{"compound": "AgInAsI", "space_group": "R3m", "method": "PBE+D3", "calculated band gap [eV]": 0.2}